Calculations on lead diselenide [Pa-3] (+2.4% biaxial strain in the (111) plane) with PBEsol yield an energy relative to the unstrained cell of 2.674 meV/atom and a mean in-plane stress, positive in tension of 0.604 GPa. With optB88-vdW, we obtain for LuSbI6 [C2] (+1% biaxial strain in the (001) plane) an energy relative to the unstrained cell of 0.819 meV/atom and a mean in-plane stress, positive in tension of 0.297 GPa. Calculations on tetragonal lead titanate [P4mm] (-1% uniaxial strain along [100]) with mBEEF yield an energy relative to the unstrained cell of 0.672 meV/atom and a uniaxial stress, positive in tension of -1.349 GPa. With vdW-DF2, we obtain for β-gallium oxide (-2.4% uniaxial strain along [100], other dimensions held) an energy relative to the unstrained cell of 4.585 meV/atom and a uniaxial stress, positive in tension of -4.994 GPa. Calculations on KCuO [I4/mmm] (-1.5% biaxial strain in the (001) plane) with r2SCAN yield an energy relative to the unstrained cell of 2.415 meV/atom and a mean in-plane stress, positive in tension of -1.357 GPa. With PBEsol, we obtain for ordered InP0.5As0.5 [R3m] (+1% biaxial strain in the (0001) plane) an energy relative to the unstrained cell of 2.058 meV/atom and a mean in-plane stress, positive in tension of 1.212 GPa. With r²SCAN+D3(BJ), we obtain for δ-AuSn (-2.4% biaxial strain in the (0001) plane) (remark: doubtful) an energy relative to the unstrained cell of 14.77 meV/atom. Calculations on Hg2Zn3S2Te3 [R3m] (+0.5% biaxial strain in the (10-10) plane) with PBEsol yield an energy relative to the unstrained cell of 0.296 meV/atom and a mean in-plane stress, positive in tension of 0.379 GPa. With PBEsol, we obtain for 15R-silicon carbide [R3m] (+1.6% uniaxial strain along [11-20]) an energy relative to the unstrained cell of 3.721 meV/atom and a uniaxial stress, positive in tension of 7.136 GPa. Calculations on InGa3Te3S [P3m1] (-2% biaxial strain in the (0001) plane) with rVV10 yield an energy relative to the unstrained cell of 6.218 meV/atom and a mean in-plane stress, positive in tension of -1.696 GPa. Calculations on InAlO3 [R3m] (+1.5% uniaxial strain along [11-20], other dimensions held) with PBEsol+D3(BJ) yield an energy relative to the unstrained cell of 2.214 meV/atom and a uniaxial stress, positive in tension of 4.241 GPa. Calculations on B3 zinc oxide (-0.8% uniaxial strain along [110]) with Tersoff (force field) yield an energy relative to the unstrained cell of 0.374 meV/atom and a uniaxial stress, positive in tension of -1.354 GPa.